DFT results

compound, symmetry, method, result
La3NiPt, No. 11, DFT (r2SCAN), elastic constant (C46) 3.1 GPa
SnGe(PO4)2, C2/m, DFT (r2SCAN), elastic constant (C11) 142 GPa; elastic constant (C12) 75.7 GPa; elastic constant (C13) 36.9 GPa; elastic constant (C22) 282 GPa; elastic constant (C23) 62.3 GPa; elastic constant (C33) 139 GPa